We ran r²SCAN+rVV10 on Al2Pt2Ir (P-3m1) (at 20 GPa) and found that its density of states within about 0.2 eV of the Fermi level is 0.203 states/eV per atom.

We ran HSE on Zn3AuPt2 (P4/mmm) (at 3 GPa) and found that its density of states within about 0.2 eV of the Fermi level is 0.196 states/eV per atom.

We ran r²SCAN on chalcopyrite TlCuTe2 (on the lattice of CuInTe2) and found that its density of states within about 0.2 eV of the Fermi level is 0.062 states/eV per atom.

When Co2AlSi2 (P-3m1) is calculated with GGA-PBEsol, the density of states within about 0.2 eV of the Fermi level is 0.294 states/eV per atom, the shear modulus (Hill average) is 107.0 GPa, the Young's modulus (Hill average) is 271.0 GPa, the elastic constant C11 is 333.2 GPa, the elastic constant C12 is 101.4 GPa and the elastic constant C13 is 112.5 GPa.

When CuNb2 (P21/m) is calculated with GGA-PBEsol, the density of states within about 0.2 eV of the Fermi level is 0.801 states/eV per atom.

When Ga2ZnCoLa (I-4m2) is calculated with HSEsol, the density of states within about 0.2 eV of the Fermi level is 0.365 states/eV per atom, the spin polarisation near the Fermi level is -7.46 % and the largest spin moment on one atom is 1.967 μB.

We ran WC on ZnZrTa (Cmme) (on the lattice of MgZrTa) and found that its density of states within about 0.2 eV of the Fermi level is 1.091 states/eV per atom.

We ran r²SCAN on W2V2Si3Ge (Pm) and found that its density of states within about 0.2 eV of the Fermi level is 0.560 states/eV per atom.

We ran r²SCAN+SOC on Ga3ZrHf2 (Cmmm) (+1.5% biaxial strain in the (001) plane) and found that its density of states within about 0.2 eV of the Fermi level is 0.626 states/eV per atom, its energy relative to the unstrained cell is 4.642 meV/atom and its mean in-plane stress, positive in tension is 2.641 GPa.

When CaMgAgY (F-43m) (+3.6% uniaxial strain along [110], other dimensions held) is calculated with MS2, the density of states within about 0.2 eV of the Fermi level is 0.801 states/eV per atom and the mean Fermi velocity is 4.286 10⁵ m/s.

We ran HSEsol on TiCuIn (P63/mmc) and found that its density of states within about 0.2 eV of the Fermi level is 0.505 states/eV per atom.

When LuGeBi (Cmcm) (on the lattice of YGeBi) is calculated with PBEsol+SOC, the density of states within about 0.2 eV of the Fermi level is 0.359 states/eV per atom.

We ran r²SCAN+SOC on Ti3Zr3Ge2P (P-62m) and found that its density of states within about 0.2 eV of the Fermi level is 0.324 states/eV per atom.

We ran GGA-PBEsol on Al6ZrSc2 (P6/mmm) and found that its density of states within about 0.2 eV of the Fermi level is 0.343 states/eV per atom, its shear modulus (Hill average) is 72.28 GPa, its Young's modulus (Hill average) is 173.8 GPa, its elastic constant C11 is 198.8 GPa, its elastic constant C12 is 58.46 GPa and its elastic constant C13 is 54.77 GPa.

When VW2Nb3 (P4/mmm) is calculated with r²SCAN, the density of states within about 0.2 eV of the Fermi level is 1.026 states/eV per atom.

We ran GGA-PBEsol on ZrVCN (I41md) (on the lattice of VNbCN) and found that its density of states within about 0.2 eV of the Fermi level is 0.541 states/eV per atom.